DFT results

When K3SbTe3 [R3m] is calculated with HSE06+D3, the calculated band gap is 1.44 eV.

We ran DFT (r2SCAN) on a (11-20) slab of Ba13Ta16O48 [P-6m2] and found that its surface energy is 0.97 J/m².

When Li3Au5 [Cmmm] is calculated with DFT (r2SCAN), the shear modulus is 20 GPa and the Young's modulus is 56 GPa.

We ran HSE06, as a correction to r2SCAN+rVV10 on a (110) slab of ordered Mg0.5Zn0.5SiP2 [I-4] (remark: from the mean of two faces 0.5 eV apart) and found that its ionisation energy by HSE06 is 5.91 eV and its electron affinity by HSE06 at the most stable face is 3.92 eV.

We ran DFT (r2SCAN) on CaScSiO4(OH) [P212121] (treated as non-magnetic) and found that its energy of formation is -3.05 eV per atom.

When LiMgRhF6 [P42nm] is calculated with DFT (r2SCAN), the volume is 10.9 Å³ per atom.

We ran GW (G0W0 from r2SCAN) on Mg2SeS [R-3m] (start: r²SCAN) and found that its calculated band gap is 3.88 eV.

When Cd3Sb2I6 [P-3m1] is calculated with r2SCAN+rVV10, the net moment is 0.00 μB per atom.

When TaPtAl [F-43m] is calculated with hybrid DFT (HSE06), the calculated band gap is 1.21 eV.

We ran DFT (r2SCAN) on Sn5Sb6 [R-3m] and found that its volume is 29.6 Å³ per atom.

We ran RPBE on the (0001) surface of Pt3Ag3Ga [P-6m2] (remark: on the Pt3Ag side of (0001), next to Pt) and found that its barrier to splitting gaseous O2 in RPBE is 1.01 eV and its transition-state energy for splitting O2 in RPBE is 1.01 eV.

We ran DFT (r2SCAN) on Co9Ga8Sn2 [P4/mmm] and found that its energy of formation is -0.11 eV per atom.

We ran DFT (r2SCAN) on Ta3Al2C [P4132] and found that its density is 11.51 g/cm³, its energy above competing phases is -3 meV/atom, its cohesive energy is 6.94 eV/atom and its states at Fermi level is 0.28 per eV per atom.

We ran r2SCAN+U on Ca3CrO5 [P4/nmm] (remark: the magnetic order is undecided) and found that its net moment is 0.00 μB per atom.

We ran r2SCAN+U on Sr9Ti6O20(O2) [P2/m] and found that its energy of formation is -3.23 eV per atom.

We ran DFT-PBEsol on Pd3Bi2S2 [I213] and found that its net moment is 0.00 μB per atom.

When Nb3Ge [P1] is calculated with DFT (r2SCAN), the bulk modulus is 180 GPa.

We ran r2SCAN+rVV10 on a (121) slab of Ba3SnO [Imma] and found that its ionization potential is 1.78 eV.

We ran hybrid DFT (HSE06) on CuBe2GaTe4 [I-42m] and found that its calculated least direct gap is 2.33 eV and its calculated band gap with spin-orbit coupling is 1.35 eV.

We ran r2SCAN+rVV10 on In2BiP [I-42d] and found that its net moment is 0.00 μB per atom.

When TlAl7Cr7HfSb8O48 [C2] is calculated with r2SCAN+U, the shear modulus is 109 GPa and the Young's modulus is 283 GPa.

When LiCa6Mg4ScS12 [C2] is calculated with DFT (r2SCAN), the electronic permittivity by r2SCAN is 5.03.

We ran r2SCAN+U on Bi2Mg7NiO11 [Aem2] and found that its density is 5.85 g/cm³ and its energy above competing phases is 44 meV/atom.

We ran DFT (r2SCAN) on Ba4PoO6 [R-3c] and found that its volume is 19.3 Å³ per atom.

We ran r2SCAN+rVV10 on Li3Y5Te8 [R-3m] and found that its shear modulus is 28 GPa and its Young's modulus is 71 GPa.

We ran optB86b-vdW on CsLiO [P4/nmm] and found that its net moment is 0.00 μB per atom.

We ran r2SCAN+rVV10 on a (010) slab of CsCu2TaS4 [Ama2] and found that its semilocal ionisation energy is 4.35 eV and its semilocal electron affinity is 2.04 eV.

We ran DFT (r2SCAN) on Ca8Mn15BeP16 [P1] and found that its calculated band gap is 0.62 eV.

We ran DFT (r2SCAN) on MgBeSnSiN4 [Pc] and found that its density is 4.54 g/cm³, its energy above competing phases is 46 meV/atom and its cohesive energy is 4.97 eV/atom.

We ran DFT (r2SCAN) on Hf2TiO6 [P42/mnm] and found that its net moment is 0.00 μB per atom.

We ran r2SCAN+rVV10 on CsLa7Al4Si4As2Te2 [R-3m] and found that its shear modulus is 40 GPa and its Young's modulus is 100 GPa.

We ran r2SCAN+rVV10 on Li3Al2SbTe2Br2 [I-4m2] and found that its bulk modulus is 30 GPa.